Simulation summary

compound; symmetry; case; method; Si-site substitutional solution enthalpy of Ge [eV]; enthalpy of solution of Ge substituting for Si at the solubility limit [eV]; Ge_Si defect relaxation volume ΔV_rel [Å3]
Fe₃NiSi₄; R3; dilute limit of Ge doping; r²SCAN; 0.61; 0.61; 2.8